Computed values

Q: What does HISS give for Cs2AgVS4 (Fddd)?
A: The calculated band gap is 2.81 eV.

Task: estimate the DFT (PBEsol) result for a (0001)-oriented film of Al2Cu2Ni (≈10-Å-thick layer with the outermost Al substituted by In, indices in the ordered crystal's lattice basis).
Answer: calculated band gap 0.00 eV

Q: What does HSE06 hybrid DFT give for the (001) face of Ni2Ir (I4/mmm, #139) (5.1 Å thick)?
A: The calculated band gap is 0.00 eV.

Task: estimate the optPBE-vdW result for the (010) face of Co2Sc7Se2 (Imm2, #44) (6.9 Å thick).
Answer: calculated band gap 0.00 eV

Task: estimate the DFT-LDA result for the (001) face of AlAu2Pd2 (I4/mmm, #139) (9.0 Å thick).
Answer: calculated band gap 0.00 eV

Task: estimate the HISS result for Ti2Se (C2/m, #12).
Answer: calculated band gap 0.00 eV

Q: What does HSE06 hybrid DFT give for a (100)-oriented film of CuAg2Mg (~10 Å thick ({110} of the parent tetragonal lattice), outermost Ag replaced by Cd)?
A: The calculated band gap is 0.00 eV.

Q: What does DFT (PBEsol) give for the (100) face of MnMgSi (P4/nmm, #129) (7.6 Å thick)?
A: The calculated band gap is 0.00 eV.

Q: What does HSE06 hybrid DFT give for Ag3Pd5 (Cmmm, #65)?
A: The calculated band gap is 0.00 eV.

Q: What does r2SCAN meta-GGA give for a (100)-oriented film of Al2Ni (~13 Å slab cut parallel to {111} of the cubic parent structure, with In occupying the outermost Al sites)?
A: The calculated band gap is 0.00 eV.

Q: What does AM05 give for the (0001) surface of YF3 (P-3c1) (3.5 Å film)?
A: The calculated band gap is 6.54 eV.

Task: estimate the optPBE-vdW result for SnCd2S4 (I-42m, #121).
Answer: calculated band gap 1.65 eV

Task: estimate the HSE06+D3 result for ZrPtSe4 (C2/m).
Answer: calculated band gap 1.09 eV

Task: estimate the HSE06 hybrid DFT result for CuAg3 (P-6m2, #187).
Answer: calculated band gap 0.00 eV

Measurements on bulk Nb3S4 (P63/m) find a band gap of 0 eV (a metal, no gap).
Task: estimate the HSE03 result for a two-dimensional structure of Nb3S4 (P-3m1, #164) (1 monolayer).
Answer: calculated band gap 0.00 eV

Q: What does HSE06 hybrid DFT give for the (100) face of ZnPt2SrGe (I-4m2, #119) (8.7 Å thick)?
A: The calculated band gap is 0.00 eV.